Task: estimate the r2SCAN+rVV10 result for the 4-cation-layer rutile (P42/mnm) TiO2(110) slab in vacuum (2 × (NH in place of O) per 38 Å² on each face, 2×1 supercell) (remark: not checked against measurements).
Answer: effective coordination number in cation layer 1 (counted from the surface, mean of both faces) 5.1 and effective coordination number in cation layer 2 (counted from the surface, mean of both faces) 5.8

Task: estimate the r2SCAN on r2SCAN+rVV10 geometries result for a surface Si atom (bonded to 4 O, and to O of the adsorbate; 1.5 Å below the adsorbate-free surface's top heavy atom) beside intact adsorbed AlMe2(OiPr) on am-SiO2 with a surface OH concentration of 4.1 per nm² (0.69 nm⁻² coverage) (remark: one small patch, and a learned potential made the glass; the surface is metastable, as it has a lower form; at best metastable, as a reacted form is lower).
Answer: Bader charge of Si (ground state) 3.24 e and Bader charge of Si (with the core hole, counting its charge) 3.41 e

Q: What does r2SCAN-D4//ωB97X-D3(BJ) give for the gas-phase dissociative ionization e⁻ + SbF2Cl → SbF2 + Cl⁺ + 2 e⁻ (remark: not checked against measurements)?
A: The thermochemical threshold energy at 0 K is 16.69 eV.

Task: estimate the LAK + Boltzmann transport with a constant relaxation time result for LaRu2P2 (No. 139) (r2SCAN-relaxed structure) (remark: the same calculation in r2SCAN missed its lab check on Hall coefficients for a constant mean free path).
Answer: ordinary weak-field Hall coefficient at 295 K (negative if electron-like) (field along a) 2.08 ×10⁻¹⁰ m³/C, ordinary weak-field Hall coefficient at 295 K (negative if electron-like) (field along c) -4.59 ×10⁻¹⁰ m³/C and ordinary weak-field Hall coefficient at 295 K (negative if electron-like) (averaged over directions) -0.144 ×10⁻¹⁰ m³/C

Task: estimate the HSE06 + Boltzmann transport with a constant mean free path result for Cs4Au7Sn2 (No. 166) (r2SCAN-relaxed structure) (remark: the same calculation in r2SCAN missed its lab check).
Answer: apparent carrier density from the size of the mean Hall coefficient at 295 K 0.486 ×10²² cm⁻³ and Hall mobility at 295 K per nm of mean free path 2.44 cm²/(V s)

Task: estimate the r2SCAN result for Mg at the Σ7 (321)[-111] symmetric tilt grain boundary in bcc Mo (one solute atom per 0.93 nm²) (remark: not checked against measurements).
Answer: free-surface segregation energy from a substitutional site in bulk Mo (negative if bound) (solute left where the cleavage finds it) -1.16 eV

Task: estimate the PBE0-D3(BJ)//ωB97X-D3(BJ) result for the gas-phase dissociative ionization e⁻ + GaMe2(OPh) → GaMe(OPh) + CH3⁺ + 2 e⁻ (remark: not checked against measurements).
Answer: thermochemical threshold energy at 0 K 13.11 eV

Q: What does binary-encounter-Bethe (BEB) theory on Hartree-Fock orbitals with an ωB97M-V threshold give for gaseous CFBr2 (name: dibromofluoromethyl radical) (remark: not checked against measurements)?
A: The total electron-impact ionization cross section at 10 eV is 0.107 Å², the total electron-impact ionization cross section at 12 eV is 0.339 Å², the total electron-impact ionization cross section at 15 eV is 1.57 Å², the total electron-impact ionization cross section at 20 eV is 3.77 Å², the total electron-impact ionization cross section at 30 eV is 6.81 Å² and the total electron-impact ionization cross section at 50 eV is 9.32 Å².